First-principles data

HSE06 hybrid DFT predicts that an O vacancy near the a-Al$_{2}$O$_{3}$/ZnO(11-20) interface (distance from interface 1 into the amorphous Al$_{2}$O$_{3}$: 0.5 Å) (remark: one site in one model; one charge is only metastable; a lower structure may be missing; this method missed its lab check) has an ε(+2/0) − E$_{VBM}$, ZnO of 3.46 eV.